Computed values

## ferroelectric orthorhombic hafnium oxide, pair made of F on the O site and Sc on the Hf site, charge -1, spin 1/2, on the O site with 3 Hf at a mean 2.10 Å, about C1 symmetry, nucleus: Hf with 7 O at 2.05 to 2.23 Å, 3.41 Å from the atom with the most spin
DFT-HSE06 results
remark: hardly checked against measurements for such a metal; this charge is never the stable one; the electron may be partly the host's own; the orbital term is left out, and may be large; the isotropic part lacks core polarization
¹⁷⁷Hf isotropic hyperfine parameter a_iso: 32.6 MHz
dipolar ¹⁷⁷Hf hyperfine coupling constant T (A∥ = a_iso + 2T): -0.90 MHz